Computed values

Calculations on Li2ZnCl4 (Fd-3m) with a fit to the RPA's screening (on r2SCAN's bands) yield an inverse range of the screening of 1.29 Å⁻¹. Calculations on TlSbF₆ (R3̄, rhombohedral) with a fit to the RPA's screening (on r2SCAN's bands) yield an inverse range of the screening of 1.36 Å⁻¹. With a fit to the RPA's screening (on r2SCAN's bands), we obtain for BiKCs₂Cl₆ (P2₁/c, monoclinic) an inverse range of the screening of 1.20 Å⁻¹. With a fit to the RPA's screening (on r2SCAN's bands), we obtain for Ag₂BaCl₄ (I422, tetragonal) an inverse range of the screening of 1.29 Å⁻¹. With a fit to the RPA's screening (on r2SCAN's bands), we obtain for Ruddlesden-Popper CdCs₂Cl₄ an inverse range of the screening of 1.23 Å⁻¹. Calculations on BiSCl (R-3m) with a fit to the RPA's screening (on r2SCAN's bands) yield an inverse range of the screening of 1.22 Å⁻¹. Calculations on ordered Ba₀.₂Sr₀.₈O (I4/m, tetragonal) with a fit to the RPA's screening (on r2SCAN's bands) yield an inverse range of the screening of 1.36 Å⁻¹. With a fit to the RPA's screening (on r2SCAN's bands), we obtain for InSbO₄ (Cmmm, orthorhombic) an inverse range of the screening of 1.43 Å⁻¹. With a fit to the RPA's screening (on r2SCAN's bands), we obtain for Tl2Zn3S4 (P-4m2) an inverse range of the screening of 1.24 Å⁻¹. With a fit to the RPA's screening (on r2SCAN's bands), we obtain for ZnBa₂P₂ (Ibam, orthorhombic) an inverse range of the screening of 1.20 Å⁻¹. With a fit to the RPA's screening (on r2SCAN's bands), we obtain for Tl₂SiSe₃ (P1̄, triclinic) an inverse range of the screening of 1.17 Å⁻¹. With a fit to the RPA's screening (on r2SCAN's bands), we obtain for BeTl₂Cl₄ (Pnma, orthorhombic) an inverse range of the screening of 1.22 Å⁻¹. With a fit to the RPA's screening (on r2SCAN's bands), we obtain for demicheleite-(Br) (BiSBr) (Pnma) an inverse range of the screening of 1.21 Å⁻¹. With a fit to the RPA's screening (on r2SCAN's bands), we obtain for SrHF (P4₂/mmc, tetragonal) an inverse range of the screening of 1.30 Å⁻¹. Calculations on CdIBr (P3̄m1, trigonal) with a fit to the RPA's screening (on r2SCAN's bands) yield an inverse range of the screening of 1.20 Å⁻¹. With a fit to the RPA's screening (on r2SCAN's bands), we obtain for CsLaSe2 (R-3m) an inverse range of the screening of 1.19 Å⁻¹.